RuNbO4 (C2/m)
functional: DFT-r2SCAN
remark: the magnetic order is undecided
net magnetic moment: 0.2 μB per atom